Simulation summary

formula	space group	functional	remark	energy relative to the composition-weighted average of Ge$_{3}$Si$_{3}$N$_{8}$ and Hf$_{3}$Si$_{3}$N$_{8}$ in their Imm2 forms [meV per atom]
Ge2 Hf1 N8 Si3	#8	LDA	doubtful: it includes the strain energy of another functional's geometry	68.55